DFT results

compound; case; theory; remark; result
isolated system of one neutral boron atom and one neutral barium atom; most stable electronic state found, E = 0 for the dissociated atoms; scalar-relativistic ωB97M-V; not checked against measurements; "V(r = 1.6 Å) 4.971 eV; V(r = 1.8 Å) 1.762 eV; V(r = 2 Å) 0.141 eV; V(r = 2.2 Å) -0.718 eV"
isolated system of one neutral technetium atom and one neutral cadmium atom; most stable electronic state found, E = 0 for the dissociated atoms; scalar-relativistic PBE0; not checked against measurements; "V(r = 0.35 Å) 8220.1 eV; V(r = 0.4 Å) 5633.2 eV; V(r = 0.45 Å) 4016.4 eV; V(r = 0.5 Å) 2967.2 eV; V(r = 0.6 Å) 1700.8 eV; V(r = 0.7 Å) 989.5 eV"
isolated system of one neutral nitrogen atom and one neutral thallium atom; most stable electronic state found, E = 0 for the dissociated atoms; scalar-relativistic Hartree-Fock; not checked against measurements; "V(r = 0.2 Å) 8916.8 eV; V(r = 0.25 Å) 5546.0 eV; V(r = 0.3 Å) 3613.3 eV; V(r = 0.35 Å) 2434.7 eV; V(r = 0.4 Å) 1704.4 eV; V(r = 0.45 Å) 1230.6 eV"
isolated system of one neutral carbon atom and one neutral germanium atom; most stable electronic state found, E = 0 for the dissociated atoms; scalar-relativistic PBE0; not checked against measurements; V(r = 1.5 Å) -2.024 eV
an isolated pair of neutral P and I atoms; lowest electronic state found, relative to the separate atoms; scalar-relativistic r2SCAN; not checked against measurements; "V(r = 1.2 Å) 68.04 eV; V(r = 1.3 Å) 46.07 eV; V(r = 1.4 Å) 30.33 eV; V(r = 1.5 Å) 19.21 eV; V(r = 1.6 Å) 11.50 eV; V(r = 1.8 Å) 2.744 eV"
an isolated pair of neutral Zr and Os atoms; lowest electronic state found, relative to the separate atoms; scalar-relativistic MP2; not checked against measurements; "V(r = 0.7 Å) 1057.8 eV; V(r = 0.9 Å) 371.8 eV; V(r = 1 Å) 221.2 eV"
an isolated pair of neutral P and Hg atoms; lowest electronic state found, relative to the separate atoms; scalar-relativistic MP2; not checked against measurements; "V(r = 0.5 Å) 1723.2 eV; V(r = 0.6 Å) 969.0 eV; V(r = 0.7 Å) 582.0 eV; V(r = 0.8 Å) 358.3 eV; V(r = 0.9 Å) 221.6 eV; V(r = 1 Å) 138.2 eV"
an isolated pair of neutral Al and Rh atoms; lowest electronic state found, relative to the separate atoms; scalar-relativistic r2SCAN; not checked against measurements; "V(r = 0.5 Å) 1110.5 eV; V(r = 0.6 Å) 630.7 eV; V(r = 0.7 Å) 381.1 eV; V(r = 0.8 Å) 238.8 eV; V(r = 0.9 Å) 150.9 eV; V(r = 1 Å) 94.40 eV"
isolated system of one neutral strontium atom and one neutral zirconium atom; most stable electronic state found, E = 0 for the dissociated atoms; scalar-relativistic Hartree-Fock; not checked against measurements; "V(r = 2.2 Å) 3.272 eV; V(r = 2.4 Å) 1.800 eV; V(r = 2.6 Å) 0.928 eV"
isolated system of one neutral niobium atom and one neutral tin atom; most stable electronic state found, E = 0 for the dissociated atoms; scalar-relativistic PBE0; not checked against measurements; "V(r = 0.35 Å) 8162.4 eV; V(r = 0.4 Å) 5598.7 eV; V(r = 0.45 Å) 3992.6 eV; V(r = 0.5 Å) 2953.7 eV; V(r = 0.6 Å) 1704.0 eV; V(r = 0.7 Å) 1001.6 eV"
an isolated pair of neutral As atoms; lowest electronic state found, relative to the separate atoms; scalar-relativistic LDA; not checked against measurements; "V(r = 1.2 Å) 43.79 eV; V(r = 1.3 Å) 26.24 eV; V(r = 1.4 Å) 14.54 eV; V(r = 1.5 Å) 6.748 eV; V(r = 1.6 Å) 1.644 eV; V(r = 1.8 Å) -3.583 eV"
isolated system of one neutral phosphorus atom and one neutral platinum atom; most stable electronic state found, E = 0 for the dissociated atoms; scalar-relativistic r2SCAN; "not checked against measurements; lacks spin-orbit coupling, which matters here"; "V(r = 1 Å) 123.3 eV; V(r = 1.1 Å) 75.06 eV; V(r = 1.2 Å) 45.04 eV; V(r = 1.3 Å) 25.99 eV; V(r = 1.4 Å) 13.92 eV; V(r = 1.5 Å) 6.240 eV"
isolated neutral W–W diatomic system; most stable electronic state found, E = 0 for the dissociated atoms; scalar-relativistic PBE0; "not checked against measurements; lacks spin-orbit coupling, which matters here"; "V(r = 1.8 Å) -1.327 eV; V(r = 2 Å) -3.214 eV"
isolated system of one neutral carbon atom and one neutral lanthanum atom; most stable electronic state found, E = 0 for the dissociated atoms; scalar-relativistic r2SCAN; "not checked against measurements; r2SCAN's free La atom has a configuration that isn't the lowest in CCSD(T)"; "V(r = 0.8 Å) 147.5 eV; V(r = 0.9 Å) 91.88 eV; V(r = 1 Å) 55.55 eV; V(r = 1.1 Å) 32.28 eV; V(r = 1.2 Å) 17.37 eV; V(r = 1.3 Å) 8.015 eV"
an isolated pair of neutral F and V atoms; lowest electronic state found, relative to the separate atoms; scalar-relativistic ωB97M-V; not checked against measurements; "V(r = 0.4 Å) 898.5 eV; V(r = 0.45 Å) 650.4 eV; V(r = 0.5 Å) 467.6 eV; V(r = 0.6 Å) 244.7 eV; V(r = 0.7 Å) 134.5 eV; V(r = 0.8 Å) 77.89 eV"
isolated system of one neutral zinc atom and one neutral osmium atom; most stable electronic state found, E = 0 for the dissociated atoms; scalar-relativistic MP2; "not checked against measurements; lacks spin-orbit coupling, which matters here"; "V(r = 1 Å) 165.1 eV; V(r = 1.1 Å) 102.7 eV; V(r = 1.2 Å) 64.63 eV; V(r = 1.3 Å) 41.32 eV; V(r = 1.4 Å) 26.86 eV; V(r = 1.5 Å) 17.37 eV"